Simulation summary

HSE06 on r2SCAN geometries gives an O atom (bonded to 2 In, 1 Ga and 1 Zn; 3.68 Å from the defect) at an O vacancy (charge 0; the missing O was bonded to 1 In and 2 Ga; nearest metals In at 1.6 Å, Ga at 1.8 Å, Ga at 2.1 Å, In at 2.9 Å and In at 3.6 Å) in amorphous 2:3:1 indium-gallium-zinc oxide (remark: such values missed their lab check; a learned potential made the glass) a C_Q(¹⁷O) of 3.38 MHz.
r2SCAN on r2SCAN+rVV10 geometries gives a C atom (in C8H23N2Si; bonded to 3 H and C; 3.9 Å above the adsorbate-free surface's top heavy atom; one of 2 alike) of reacted SiH2(NEt2)2 (turned into C8H23N2Si (with H from the slab, on Ru)) on (0001) surface of ruthenium with every fcc hollow occupied by one hydrogen atom (surface coverage 0.63 nm⁻²) (remark: other products may be lower; the hole is probably overscreened in this small cell) a q_Bader(C) with the core hole (hole charge included) of -1.11 e and an increase in the adsorbate's Bader electron population with the core hole (an overestimate of the charge transfer) of 0.35.